DFT results

Q: What does r2SCAN give for Ti4AuSiN2 (P-6m2)?
A: The modulus of elasticity in shear is 94.2 GPa, the modulus of elasticity in tension is 243 GPa, the Poisson's ratio ν is 0.29, the crystallographic density Dx is 7.21 g/cc, the bulk modulus (K) is 191 GPa and the universal anisotropy factor AU is 0.06.